DFT results

crystal  symmetry  method  result
K$_2$TeS$_2$  Cmc2$_1$  r2SCAN+rVV10  hydrostatic piezoelectric charge coefficient 21.4 pC/N; lowest eigenvalue of the piezoelectric strain tensor d$_{3jk}$ (field along polar axis 3) -1.5 pC/N; highest piezoelectric charge constant in shear 34.0 pC/N; maximum thickness-shear mode (TSM) coupling k² 13.1 %
Zr$_5$Sc$_2$O$_{13}$  R3  DFT (r2SCAN)  hydrostatic piezoelectric charge coefficient 1.8 pC/N; lowest eigenvalue of the piezoelectric strain tensor d$_{3jk}$ (field along polar axis 3) -0.5 pC/N; highest piezoelectric charge constant in shear 2.7 pC/N; maximum thickness-shear mode (TSM) coupling k² 0.2 %
Zn$_2$GeSe$_4$  I-4  DFT (r2SCAN)  hydrostatic piezoelectric charge coefficient 0.0 pC/N; highest piezoelectric charge constant in shear 2.8 pC/N; maximum thickness-shear mode (TSM) coupling k² 0.3 %
Sr$_3$GeO$_5$  I4cm  DFT (r2SCAN)  hydrostatic piezoelectric charge coefficient 11.9 pC/N; lowest eigenvalue of the piezoelectric strain tensor d$_{3jk}$ (field along polar axis 3) -2.9 pC/N; highest piezoelectric charge constant in shear 15.3 pC/N; maximum thickness-shear mode (TSM) coupling k² 4.0 %
Cd$_3$Se$_2$S  Cmc2$_1$  DFT (r2SCAN)  hydrostatic piezoelectric charge coefficient 0.3 pC/N; lowest eigenvalue of the piezoelectric strain tensor d$_{3jk}$ (field along polar axis 3) -3.9 pC/N; highest piezoelectric charge constant in shear 11.32 pC/N; maximum thickness-shear mode (TSM) coupling k² 2.9 %
Al$_2$GeS  I-42d  DFT (r2SCAN)  hydrostatic piezoelectric charge coefficient 0.0 pC/N; highest piezoelectric charge constant in shear 4.4 pC/N; maximum thickness-shear mode (TSM) coupling k² 0.9 %
wurtzstannite CdCu$_2$GeS$_4$  -  DFT (r2SCAN)  hydrostatic piezoelectric charge coefficient 0.6 pC/N; lowest eigenvalue of the piezoelectric strain tensor d$_{3jk}$ (field along polar axis 3) -2.3 pC/N; highest piezoelectric charge constant in shear 5.5 pC/N; maximum thickness-shear mode (TSM) coupling k² 1.2 %
SbB$_3$O$_6$  C2  DFT (r2SCAN)  hydrostatic piezoelectric charge coefficient 12.5 pC/N; lowest eigenvalue of the piezoelectric strain tensor d$_{3jk}$ (field along polar axis 3) -3.5 pC/N; highest piezoelectric charge constant in shear 26.8 pC/N; maximum thickness-shear mode (TSM) coupling k² 15.7 %; thin-film sensor figure of merit (FOM) under substrate clamping 5.08 GV/m
In$_2$TeS$_2$  I4$_1$md  r2SCAN+rVV10  hydrostatic piezoelectric charge coefficient 1.2 pC/N; lowest eigenvalue of the piezoelectric strain tensor d$_{3jk}$ (field along polar axis 3) -4.8 pC/N; highest piezoelectric charge constant in shear 11.9 pC/N; maximum thickness-shear mode (TSM) coupling k² 2.9 %
ZnScGaO4  R3m  DFT (r2SCAN)  hydrostatic piezoelectric charge coefficient 0.3 pC/N; lowest eigenvalue of the piezoelectric strain tensor d$_{3jk}$ (field along polar axis 3) -1.24 pC/N; highest piezoelectric charge constant in shear 5.1 pC/N; maximum thickness-shear mode (TSM) coupling k² 1.6 %
MgCd2Te3  Cc  r2SCAN+rVV10  hydrostatic piezoelectric charge coefficient 0.0 pC/N; highest piezoelectric charge constant in shear 6.1 pC/N; maximum thickness-shear mode (TSM) coupling k² 0.86 %
ZnMgS$_2$  Pna2$_1$  r2SCAN+rVV10  hydrostatic piezoelectric charge coefficient 0.1 pC/N; lowest eigenvalue of the piezoelectric strain tensor d$_{3jk}$ (field along polar axis 3) -3.6 pC/N; highest piezoelectric charge constant in shear 9.4 pC/N; maximum thickness-shear mode (TSM) coupling k² 4.14 %
Cu$_2$B$_2$Se$_3$S  C2  DFT (r2SCAN)  hydrostatic piezoelectric charge coefficient 0.5 pC/N; lowest eigenvalue of the piezoelectric strain tensor d$_{3jk}$ (field along polar axis 3) -0.5 pC/N; highest piezoelectric charge constant in shear 3.2 pC/N; maximum thickness-shear mode (TSM) coupling k² 0.4 %; thin-film sensor figure of merit (FOM) under substrate clamping 2.9 GV/m
Mg$_2$TeSe  R3m  r2SCAN+rVV10  hydrostatic piezoelectric charge coefficient 0.5 pC/N; lowest eigenvalue of the piezoelectric strain tensor d$_{3jk}$ (field along polar axis 3) -2.4 pC/N; highest piezoelectric charge constant in shear 8.5 pC/N; maximum thickness-shear mode (TSM) coupling k² 2.5 %
Ga$_3$InO$_6$  Cm  DFT (r2SCAN)  hydrostatic piezoelectric charge coefficient 19.4 pC/N; highest piezoelectric charge constant in shear 41.6 pC/N; maximum thickness-shear mode (TSM) coupling k² 29.9 %
Sc2GeO5  Amm2  DFT (r2SCAN)  hydrostatic piezoelectric charge coefficient 2.1 pC/N; lowest eigenvalue of the piezoelectric strain tensor d$_{3jk}$ (field along polar axis 3) -0.81 pC/N; highest piezoelectric charge constant in shear 31.5 pC/N; maximum thickness-shear mode (TSM) coupling k² 17.3 %
In$_2$ZnCu$_2$S$_5$  Cm  DFT (r2SCAN)  hydrostatic piezoelectric charge coefficient 0.2 pC/N; highest piezoelectric charge constant in shear 7.1 pC/N; maximum thickness-shear mode (TSM) coupling k² 1.9 %
SnGa$_2$MgN$_4$  I-42m  DFT (r2SCAN)  hydrostatic piezoelectric charge coefficient 0.0 pC/N; highest piezoelectric charge constant in shear 4.4 pC/N; maximum thickness-shear mode (TSM) coupling k² 2.6 %
InAl7N8  Cm  DFT (r2SCAN)  hydrostatic piezoelectric charge coefficient 0.6 pC/N; highest piezoelectric charge constant in shear 6.5 pC/N; maximum thickness-shear mode (TSM) coupling k² 6.2 %
AlAuSiO$_4$  R3c  DFT (r2SCAN)  hydrostatic piezoelectric charge coefficient 0.5 pC/N; lowest eigenvalue of the piezoelectric strain tensor d$_{3jk}$ (field along polar axis 3) -2.53 pC/N; highest piezoelectric charge constant in shear 9.0 pC/N; maximum thickness-shear mode (TSM) coupling k² 5.0 %
TiSc$_2$O$_5$  Cmc2$_1$  DFT (r2SCAN)  hydrostatic piezoelectric charge coefficient 0.2 pC/N; lowest eigenvalue of the piezoelectric strain tensor d$_{3jk}$ (field along polar axis 3) -0.09 pC/N; highest piezoelectric charge constant in shear 2.3 pC/N; maximum thickness-shear mode (TSM) coupling k² 0.4 %
AlAgSiO$_4$  R3c  DFT (r2SCAN)  hydrostatic piezoelectric charge coefficient 0.3 pC/N; lowest eigenvalue of the piezoelectric strain tensor d$_{3jk}$ (field along polar axis 3) -2.01 pC/N; highest piezoelectric charge constant in shear 6.8 pC/N; maximum thickness-shear mode (TSM) coupling k² 3.9 %
Ca$_3$Ge$_9$B$_{36}$C  R3m  DFT (r2SCAN)  hydrostatic piezoelectric charge coefficient 0.0 pC/N; lowest eigenvalue of the piezoelectric strain tensor d$_{3jk}$ (field along polar axis 3) 0.0 pC/N; highest piezoelectric charge constant in shear 0.0 pC/N; maximum thickness-shear mode (TSM) coupling k² 0.0 %
samarium aluminum sulfide (Sm3AlS6)  Cmc21, No. 36  DFT (r2SCAN)  hydrostatic piezoelectric charge coefficient 1.3 pC/N; lowest eigenvalue of the piezoelectric strain tensor d$_{3jk}$ (field along polar axis 3) -0.72 pC/N; highest piezoelectric charge constant in shear 3.6 pC/N; maximum thickness-shear mode (TSM) coupling k² 0.3 %